Computed values

| crystal | symmetry | system | functional | result | observed |
|---|---|---|---|---|---|
| 8H-SiC | P63mc | -3% uniaxial strain along [0001] | r2SCAN+D3(BJ) | electron effective mass 0.38 m_e | unstrained SiC (α, P63mc): electron mass = 0.6 m_e (averaged effective mass) |
| YScGe | I4/mmm, no. 139 | - | PET-OMat-S (machine-learned potential) | lowest optical phonon at the zone centre (negative if imaginary) 94.36 cm⁻¹ | - |
| CaCd2P2 | P-3m1, no. 164 | at 6 GPa | PBEsol | hole mass (harmonic mean over directions) 0.190 m_e | - |
| Ga4TeSe2S | P3m1, no. 156 | - | r2SCAN+D3(BJ) | hole mass (harmonic mean over directions) 0.273 m_e | - |